Simulation summary

1. cleavage of the SbH(NH2)–H bond in gas-phase SbH2(NH2): B2GP-PLYP-D3(BJ)//ωB97X-D3(BJ) (remark: not checked against measurements) bond cleavage energy at 0 K 2.60 eV
2. reaction Al(hfac)I2* → AlI2* + hfac* on Al-terminated θ-CuAl2(001), hfac: hexafluoroacetylacetonate: harmonic transition-state theory on r2SCAN+rVV10//rev-vdW-DF2 (remark: the same calculation in rev-vdW-DF2 missed its lab check on barriers) log₁₀ of the surface reaction probability per collision from the gas phase at 300 °C 0.0
3. ligand-exchange equilibrium [Si(OH)4] + C3H4O4 ⇌ [Si(C3H3O4)(OH)3] + H2O in water, ligand, in any protonation state: malonate: ωB97M-V/C-PCM//B3LYP-D4 with no outer waters (remark: not checked against measurements, and ωB97M-V/SMD's mean absolute error on binding constants is 8.1 log units) decimal logarithm of the equilibrium constant K at 25 °C -4.1
4. Ti(OMe)4 adsorbed on amorphous SiO2 with 4.1 OH per nm², coverage 0.69 per nm², intact: RPBE-D3//r2SCAN+rVV10 (remark: the same calculation in r2SCAN+rVV10 missed its lab check; one small patch, and a learned potential made the glass; counts from the monomer, though the vapour can be largely dimers; the surface is metastable, as it has a lower form) adsorbate binding energy E_b (more negative = stronger binding) -1.09 eV
5. scandium trialuminide (Al3Sc) in Pm-3m, suspended (111)-oriented film, 4.95 nm in thickness,, 21 atomic layers, 300 K, current along [10-1]: r²SCAN (remark: not checked against measurements) G_ball/W (ΔE_F = -0.2 eV) 27.7 G₀/nm, G_ball/W (ΔE_F = -0.1 eV) 26.5 G₀/nm, G_ball/W (ΔE_F = +0.1 eV) 25.1 G₀/nm, G_ball/W (ΔE_F = +0.2 eV) 23.9 G₀/nm
6. hydroxylated monoclinic HfO2(-111), with 2.3 terminal OH and 2.3 bridging OH per nm², band of the bend of OH bonded to Hf (one mode per cell) at the reacting site before the step O-H* + MoO2Cl2 → O-MoO2Cl* + HCl, 1.3 nm² cell: r2SCAN+rVV10 contribution of the assigned motion to the band 78 %
7. low-density amorphous InGaZnO4 (5.53 g/cm³), O atom (bonded to 1 In, 1 Ga and 1 Zn; to 2 In, 1 Ga and 1 Zn without the defect; 2.75 Å from the defect) at an O vacancy (charge +2; the missing O was bonded to 2 In and 1 Ga; nearest metals In at 2.1 Å, In at 2.5 Å, Ga at 2.6 Å, Ga at 3.2 Å and Zn at 3.6 Å): LAK on r2SCAN geometries (remark: such values missed their lab check; a learned potential made the glass; includes a lasting rearrangement of the glass) ¹⁷O quadrupolar coupling constant C_Q 4.35 MHz
8. CH3N* → CH3* + N* on Rh(111): optB88-vdW//rev-vdW-DF2 (remark: the same calculation in rev-vdW-DF2 missed its lab check) activation energy from the adsorbed reactant 1.63 eV
9. H-atom loss on electron ionization of gaseous TiHF3 (products: TiF3⁺ + H + 2 e⁻): r2SCAN-D4//ωB97X-D3(BJ) (remark: not checked against measurements) thermodynamic energy threshold E_thr at 0 K 11.57 eV
10. Ru in Fm-3m, Ir on Ru's site at the intrinsic stacking fault on (111): RPBE on rescaled r2SCAN geometries (VASP) (remark: not checked against measurements) ΔE_seg (site adjacent to the fault plane, nearest position, negative = segregation favored) 0.167 eV, minimum segregation energy among sites near the fault, negative if attractive -0.002 eV
11. bare β-Si3N4(0001), reaction Hf(NMe2)4 → Hf(NMe2)3* + NMe2* (dissociative adsorption), 1.50 nm² cell: r2SCAN+rVV10 (remark: this method missed its lab check on barriers; a higher saddle may lie on the way; the saddle may be that of another motion) ΔE‡ (from the adsorbed state) 0.83 eV, transition-state energy relative to the separated reactants -5.43 eV
12. hexagonal lanthanum sesquioxide in P-3m1, Zn_La, net spin 0 μB at charge -1 and 1 μB at charge -2: DD-r2SCAN (remark: one charge is never the lowest (negative U); the host itself traps this carrier about as well) trap level E_t − E_v (-1/-2) 5.45 eV, trap depth E_c − E_t (-1/-2) 0.58 eV
13. freestanding monolayer h-BN with Pb substituted at the B site: r2SCAN+rVV10 (remark: depends on the cell's size; a lower bound, as the guest's own compounds aren't counted; not checked against measurements) formation energy of the neutral defect under B-rich conditions, with μ_Pb referenced to fcc Pb 6.83 eV, formation energy of the neutral defect under N-rich conditions, with μ_Pb referenced to fcc Pb 4.15 eV
14. Si(OH)3-NH2 + H3PO4 reaction in water (Si–N bond breaking, silicon nitride cluster model), 4 further explicit waters, etchant at 1 mol/L, associative path: ωB97M-V/SMD//B3LYP-D4 (remark: this method missed its lab check; ωB97M-V's Si-N barriers are far below those from measured etch rates) ΔE‡_elec(gas) contribution to ΔG‡ (25 °C) -0.5 kJ/mol, continuum solvation correction ΔΔG_solv to the free-energy barrier at 25 °C 37.4 kJ/mol, ZPE correction to the activation free energy at 25 °C -12.3 kJ/mol, thermal enthalpy correction to ΔG‡ (excluding ZPE) at 25 °C 2.3 kJ/mol, entropic barrier −TΔS‡ at 25 °C -5.5 kJ/mol
15. S at the Σ5 (001) twist GB in fcc Cu, substituting on the most compressed Cu site, one solute atom per 0.64 nm²: r²SCAN (remark: this method missed its lab check) segregation energy from substitutional solution in bulk copper (negative when the solute is bound) 0.00 eV
16. HCOO* → HCO* + O* on W(110): harmonic transition-state theory on RPBE//rev-vdW-DF2 (remark: the saddle has no imaginary mode on a rigid slab; the saddle is mainly another motion than the bond's breaking) log10 k_fwd (s⁻¹) at 200 °C 11.9, log10 k_fwd (s⁻¹) at 300 °C 12.1, log10 k_fwd (s⁻¹) at 400 °C 12.2, log10 of the reverse rate coefficient in s⁻¹ per surface site at 300 °C, for unit coverages of the reacting species -3.3